{"compound": "glassy InGaZnO4", "system": "In atom (neighbours O at 2.09, 2.10, 2.11, 2.18 and 2.30 Å; nearest metal Ga at 2.99 Å; 5.13 Å from the defect) at an O vacancy (charge +1; the missing O was bonded to 1 In, 2 Ga and 1 Zn; nearest metals Ga at 2.0 Å, In at 2.4 Å, Ga at 2.5 Å, Ga at 2.8 Å and Zn at 2.9 Å)", "method": "HSE06 on r2SCAN geometries", "remark": "a learned potential made the glass; it may ionize in a larger cell; this form is never the stable one in HSE06", "net s spin on the atom (in its PAW sphere) [electrons]": 0.006, "net p spin on the atom (in its PAW sphere) [electrons]": 0.004, "net d spin on the atom (in its PAW sphere) [electrons]": 0.002}